Simulation summary

| crystal | space group | functional | calculated E$_{gap}$ [eV] |
|---|---|---|---|
| Fe$_3$O$_4$ | P2/m, no. 10 | r²SCAN+U | 1.39 |